formula  case  functional  remark  log10 of the site-normalized net reaction rate in s⁻¹ at 150 °C, with competing channels neglected  log10 of the site-normalized net reaction rate in s⁻¹ at 250 °C, with competing channels neglected  log10 of the site-normalized net reaction rate in s⁻¹ at 350 °C, with competing channels neglected  log10 of the site-normalized net reaction rate in s⁻¹ at 450 °C, with competing channels neglected
amorphous SiO2 with 4.1 OH/nm²  reaction Mo(C6H6)2 → Mo(C6H6)* + C6H6, 1.45 nm² cell, gas at 10 Pa  transition-state theory on optB88-vdW//r2SCAN+rVV10  r2SCAN+rVV10 missed its lab check on sticking probabilities; a lower path may exist; a structure isn't fully relaxed; one patch of a glass that a learned potential made; the adsorbed product is no minimum; the products lie above the transition state; the slab has a lower form; with estimated vibrations  -21.1  -16.1  -13.1  -10.8
a-Si3N4 with an areal density of 4.3 per nm² for NH2 and 4.3 per nm² for NH  reaction C2H3O2* + H* → AcOH at a full inhibitor layer of acetic acid (bound by AcOH + NH2* → C2H3O2* + NH3; 4.3 per nm²), 1.16 nm² cell  transition-state theory on r2SCAN+rVV10  this method missed its lab check on layers' densities and losses; a higher saddle may lie on the way; its edge-sharing tetrahedra may be unusually reactive; one patch of a glass that a learned potential made; the loss may only thin the layer; the saddle may be that of another motion; the slab has a lower form  -30.1  -20.9  -14.6  -10.2